Simulation summary

Crystal  Case  Method  Remark  Result
Si-term. B20-CoSi(110), clean flat surface  terminated with the top layer 0.58 Å above the next (Co/Si) layer, (1×1) surface cell  LAK + Boltzmann transport  the same calculation in r2SCAN missed its lab check on pure metals; leaves out conduction by topological surface states  diffusivity of surface scattering, 1 - p (0 if perfectly specular) 0.140; surface-scattering contribution to the resistivity–thickness product per surface, thick-film limit, averaged over current directions 33.93 μΩ cm nm; thickness-normalised excess resistivity Δρ·d for one surface of a thick film, current in the [001] direction 39.01 μΩ cm nm; thickness-normalised excess resistivity Δρ·d for one surface of a thick film, current in the [11̄0] direction 28.67 μΩ cm nm; diffuse scattering fraction 1 - p before relaxation (0 for specular scattering) 0.144; resistivity size-effect coefficient per surface, Δρ × t, thick-film limit, diffuse limit (p = 0) 241.97 μΩ cm nm
Al-terminated θ-CuAl2(001) under a thin melt-quenched TiN layer  44×10¹⁴ atoms/cm² in the layer, 2-sample average, 144 Å² lateral cell  r²SCAN + Boltzmann transport  this method missed its lab check on pure metals; a learned potential made the layer; so thin a layer can crystallize, which makes the result depend on the cell  diffusivity of surface scattering, 1 - p (0 if perfectly specular) 0.656; excess resistivity × film thickness per surface, thick-film limit 13.04 μΩ cm nm
fcc Rh(100) with 7.8 × 10¹⁴ F atoms/cm², randomly deposited and annealed  sample-averaged (N = 2), 116 Å² surface area per cell  r²SCAN + Boltzmann transport  this method missed its lab check  diffusivity of surface scattering, 1 - p (0 if perfectly specular) 0.866; excess resistivity × film thickness per surface, thick-film limit 5.76 μΩ cm nm
Al-terminated θ-CuAl2(100) with 15.6 O atoms per nm², deposited at random and annealed  mean (n = 2), as-cut d_12 = 1.09 Å from top layer to next (Al) layer, surface cell A = 115 Å²  PBEsol + Boltzmann transport  the same calculation in r2SCAN missed its lab check on pure metals; the bare face reconstructs in this cell  diffusivity of surface scattering, 1 - p (0 if perfectly specular) 0.716; surface-scattering contribution to the resistivity–thickness product per surface, thick-film limit, averaged over current directions 10.13 μΩ cm nm; thickness-normalised excess resistivity Δρ·d for one surface of a thick film, current in the [001] direction 9.24 μΩ cm nm; thickness-normalised excess resistivity Δρ·d for one surface of a thick film, current in the [010] direction 11.02 μΩ cm nm
Pnma Rh2Si(010) with a flat, clean surface  primitive surface cell  PBEsol + Boltzmann transport  the same calculation in r2SCAN missed its lab check on pure metals  diffusivity of surface scattering, 1 - p (0 if perfectly specular) 0.472; surface-scattering contribution to the resistivity–thickness product per surface, thick-film limit, averaged over current directions 10.71 μΩ cm nm; thickness-normalised excess resistivity Δρ·d for one surface of a thick film, current in the [100] direction 15.02 μΩ cm nm; thickness-normalised excess resistivity Δρ·d for one surface of a thick film, current in the [001] direction 6.48 μΩ cm nm; diffuse scattering fraction 1 - p before relaxation (0 for specular scattering) 0.480; resistivity size-effect coefficient per surface, Δρ × t, thick-film limit, diffuse limit (p = 0) 22.71 μΩ cm nm
fcc Ir(111) under a thin melt-quenched Al2O3 layer  layer of 49 atoms per nm², mean of 2 samples, 102 Å² surface cell  r²SCAN + Boltzmann transport  this method missed its lab check; a learned potential made the layer  diffusivity of surface scattering, 1 - p (0 if perfectly specular) 0.788; excess resistivity × film thickness per surface, thick-film limit 4.62 μΩ cm nm
fcc Cu(111) with one adsorbed Al atom per cell  89 Å² surface cell  LAK + Boltzmann transport  the same calculation in r2SCAN missed its lab check  diffusivity of surface scattering, 1 - p (0 if perfectly specular) 0.431; excess resistivity × film thickness per surface, thick-film limit 5.06 μΩ cm nm; diffuse scattering cross-section per defect, σ_diff 20.2 Å²; added resistivity × thickness versus the clean surface, scaled to one defect per nm² 2.37 μΩ cm nm
Al-terminated L12 Al3Sc(100) with one adsorbed C atom per cell  slab cell with in-plane area A = 134 Å^2  LAK + Boltzmann transport  the same calculation in r2SCAN missed its lab check on pure metals  diffusivity of surface scattering, 1 - p (0 if perfectly specular) 0.558; excess resistivity × film thickness per surface, thick-film limit 15.00 μΩ cm nm; diffuse scattering cross-section per defect, σ_diff 72.1 Å²; added resistivity × thickness versus the clean surface, scaled to one defect per nm² 19.39 μΩ cm nm
L1_2-ordered Al₃Zr(111) with a single N adatom per supercell  slab cell with in-plane area A = 116 Å^2  LAK + Boltzmann transport  the same calculation in r2SCAN missed its lab check on pure metals; a wider cell would probably scatter more  diffusivity of surface scattering, 1 - p (0 if perfectly specular) 0.589; excess resistivity × film thickness per surface, thick-film limit 10.35 μΩ cm nm; diffuse scattering cross-section per defect, σ_diff 11.5 Å²; added resistivity × thickness versus the clean surface, scaled to one defect per nm² 2.03 μΩ cm nm
bcc Mo(111) under a thin melt-quenched TiN layer  layer of 44 atoms per nm², mean of 2 samples, 155 Å² surface cell  PBEsol + Boltzmann transport  the same calculation in r2SCAN missed its lab check; a learned potential made the layer; so thin a layer can crystallize, which makes the result depend on the cell; a lower electronic state was found but not used  diffusivity of surface scattering, 1 - p (0 if perfectly specular) 0.787; excess resistivity × film thickness per surface, thick-film limit 8.85 μΩ cm nm
Pd/Si-terminated Fe2P-type Pd2Si(0001) under a thin melt-quenched Al2O3 layer  layer of 52 atoms per nm², mean of 2 samples, cut with its top layer 1.75 Å above the next (Pd/Si) layer, termination variant 1, 145 Å² surface cell  LAK + Boltzmann transport  the same calculation in r2SCAN missed its lab check on pure metals; a learned potential made the layer  diffusivity of surface scattering, 1 - p (0 if perfectly specular) 0.604; excess resistivity × film thickness per surface, thick-film limit 29.03 μΩ cm nm
clean Si-terminated RhSi(001) surface (MnP-type structure)  termination whose next layer down is (Si) at a depth of 0.73 Å, minimal surface unit cell  r²SCAN + Boltzmann transport  this method missed its lab check on pure metals  diffusivity of surface scattering, 1 - p (0 if perfectly specular) 0.294; surface-scattering contribution to the resistivity–thickness product per surface, thick-film limit, averaged over current directions 41.33 μΩ cm nm; thickness-normalised excess resistivity Δρ·d for one surface of a thick film, current in the [010] direction 3.24 μΩ cm nm; thickness-normalised excess resistivity Δρ·d for one surface of a thick film, current in the [100] direction 79.41 μΩ cm nm; diffuse scattering fraction 1 - p before relaxation (0 for specular scattering) 0.329; resistivity size-effect coefficient per surface, Δρ × t, thick-film limit, diffuse limit (p = 0) 140.52 μΩ cm nm
Al/Mo-terminated A15 Mo3Al(100) with a flat, clean surface  primitive 2D unit cell of the surface  r²SCAN + Boltzmann transport  this method missed its lab check on pure metals  diffusivity of surface scattering, 1 - p (0 if perfectly specular) 0.068; surface-scattering contribution to the resistivity–thickness product per surface, thick-film limit, averaged over current directions 2.39 μΩ cm nm; thickness times the resistivity added by one surface of a thick film, for current along whichever of two perpendicular surface axes is less resistive 2.10 μΩ cm nm; Δρ·d per surface (thick-film limit, current along the higher-resistivity of two orthogonal in-plane axes) 2.68 μΩ cm nm; diffuse scattering fraction 1 - p before relaxation (0 for specular scattering) 0.067; resistivity size-effect coefficient per surface, Δρ × t, thick-film limit, diffuse limit (p = 0) 34.88 μΩ cm nm
O-adsorbed RhAl(110) surface in the CsCl structure, 1 O atom per cell  slab cell with in-plane area A = 100 Å^2  LAK + Boltzmann transport  the same calculation in r2SCAN missed its lab check on pure metals; a wider cell would probably scatter more  diffusivity of surface scattering, 1 - p (0 if perfectly specular) 0.329; surface-scattering contribution to the resistivity–thickness product per surface, thick-film limit, averaged over current directions 9.64 μΩ cm nm; thickness-normalised excess resistivity Δρ·d for one surface of a thick film, current in the [001] direction 11.45 μΩ cm nm; thickness-normalised excess resistivity Δρ·d for one surface of a thick film, current in the [11̄0] direction 7.94 μΩ cm nm; diffuse scattering cross-section per defect, σ_diff 23.0 Å²; added resistivity × thickness versus the clean surface, scaled to one defect per nm² 6.75 μΩ cm nm
Si-terminated fluorite CoSi2(100) with a flat, clean surface  primitive 2D unit cell of the surface  LAK + Boltzmann transport  the same calculation in r2SCAN missed its lab check on pure metals; the bare face reconstructs in a wider cell  diffusivity of surface scattering, 1 - p (0 if perfectly specular) 0.048; excess resistivity × film thickness per surface, thick-film limit 0.78 μΩ cm nm; diffuse scattering fraction 1 - p before relaxation (0 for specular scattering) 0.052; resistivity size-effect coefficient per surface, Δρ × t, thick-film limit, diffuse limit (p = 0) 16.28 μΩ cm nm
Ta-adsorbed RuAl(110) surface in the CsCl structure, 1 Ta atom per cell  slab cell with in-plane area A = 101 Å^2  PBEsol + Boltzmann transport  the same calculation in r2SCAN missed its lab check on pure metals  diffusivity of surface scattering, 1 - p (0 if perfectly specular) 0.652; surface-scattering contribution to the resistivity–thickness product per surface, thick-film limit, averaged over current directions 7.09 μΩ cm nm; thickness-normalised excess resistivity Δρ·d for one surface of a thick film, current in the [001] direction 2.76 μΩ cm nm; thickness-normalised excess resistivity Δρ·d for one surface of a thick film, current in the [11̄0] direction 11.43 μΩ cm nm; diffuse scattering cross-section per defect, σ_diff 23.4 Å²; added resistivity × thickness versus the clean surface, scaled to one defect per nm² 2.54 μΩ cm nm